Crystal & Space group & Theory & Result \\
\hline
Y2Cu3Al5 & Ibam & DFT (r2SCAN) & imaginary dielectric function ε$_{2}$ (interband only) at 0.5 eV 80; imaginary dielectric function ε$_{2}$ (interband only) at 0.75 eV 39; imaginary dielectric function ε$_{2}$ (interband only) at 1 eV 28; imaginary dielectric function ε$_{2}$ (interband only) at 1.25 eV 20; imaginary dielectric function ε$_{2}$ (interband only) at 1.5 eV 14; imaginary dielectric function ε$_{2}$ (interband only) at 2 eV 14 \\
Y3Ag2Si4 & C2/m & DFT (r2SCAN) & number of 4d electrons per yttrium atom in filled states 2.2; occupied Y 4d band centre relative to E$_{F}$ -2.52 eV; number of 4d electrons per silver atom in filled states 9.7; occupied Ag 4d band centre relative to E$_{F}$ -6.01 eV; number of 3p electrons per silicon atom in filled states 3.2; occupied Si 3p band centre relative to E$_{F}$ -3.26 eV \\